Computed values

According to DFT-r2SCAN, potassium iodate in R3 has a mean Bader basin volume (K) of 20.2 Å³, a mean Bader basin volume (I) of 16.0 Å³ and a mean Bader basin volume (O) of 17.6 Å³.

According to r²SCAN+U, vanadium oxydifluoride in Cc has a mean Bader basin volume (V) of 7.1 Å³, a mean Bader basin volume (O) of 14.8 Å³ and a mean Bader basin volume (F) of 13.7 Å³.

According to DFT-r2SCAN, TlSmMo2O8 in P4/nnc has a mean Bader basin volume (Tl) of 29.1 Å³, a mean Bader basin volume (Sm) of 14.9 Å³, a mean Bader basin volume (Mo) of 10.6 Å³ and a mean Bader basin volume (O) of 15.1 Å³.

According to DFT-r2SCAN, TmCuPb in P6_3mc has a mean Bader basin volume (Tm) of 16.7 Å³, a mean Bader basin volume (Cu) of 17.9 Å³ and a mean Bader basin volume (Pb) of 30.1 Å³.

According to DFT-r2SCAN, Ba2PdF6 in Cmce has a mean Bader basin volume (Ba) of 24.2 Å³, a mean Bader basin volume (Pd) of 18.9 Å³ and a mean Bader basin volume (F) of 15.7 Å³.

According to r²SCAN+rVV10, C6H6BrFeNO3S2 in P21/c has a mean Bader basin volume (N) of 10.7 Å³, a mean Bader basin volume (H) of 6.5 Å³, a mean Bader basin volume (Fe) of 8.5 Å³, a mean Bader basin volume (C) of 9.3 Å³, a mean Bader basin volume (O) of 19.5 Å³ and a mean Bader basin volume (S) of 26.9 Å³.

At the DFT-r2SCAN level, Sc6AsTe3S2 in C2/m shows a mean Bader basin volume (Sc) of 11.7 Å³, a mean Bader basin volume (As) of 30.4 Å³, a mean Bader basin volume (Te) of 36.2 Å³ and a mean Bader basin volume (S) of 26.4 Å³.

According to DFT-r2SCAN, CaCo3Ga2 in P6/mmm has a mean Bader basin volume (Ca) of 12.8 Å³, a mean Bader basin volume (Co) of 15.6 Å³ and a mean Bader basin volume (Ga) of 15.6 Å³.